* FeNi3 (I4/mmm, no. 139): MACE-MPA-0 (machine-learned potential) E_form -0.08 eV per atom
* BSe (R-3m, no. 166): RPA@r2SCAN E_form -0.29 eV per atom
* Ti4MnCu3 (P4/mmm, no. 123): PBEsol+DMFT calculated electronic band gap 0.00 eV
* LiIn2BiSe2 (I-4m2): DFT-PBEsol E_form -0.48 eV per atom